DFT results

wurtzite GaN (P63mc), S on N's site next to a vacancy of Ga, charge +1, C3v symmetry, local vibrational mode: the only one, 2-fold degenerate, in a phonon gap / r²SCAN (remark: the ground state's spin is unsure) / fractional contribution of the defect's sulfur atom to the kinetic energy of the mode 0.68 / maximum kinetic energy distribution (KED) fraction among the 3 gallium atoms 2.29 Å from the defect's sulfur 0.07 / mode KE fraction on one Ga at 2.29 Å from defect S (2nd highest of 3 values) 0.07 / squared amplitude of the normalised mass-weighted eigenvector on a Ga atom 2.29 Å from the defect S, 3rd largest of 3 such values 0.07